rhombohedral GaAl₄Sb₅ in R3m, rhombohedral (-0.75% biaxial strain parallel to (0001)) was studied in PET-OMAD-S (machine-learned potential), where its strain energy per atom equals 1.078 meV atom⁻¹ and its mean in-plane stress (negative in compression) equals -0.824 GPa.
δ-niobium(III) nitride was studied in GGA-PBE, where its heat of formation equals -0.99 eV per atom. Measurements on NbN (phase not stated) find a formation enthalpy of -56.2 kcal/mol (298 K).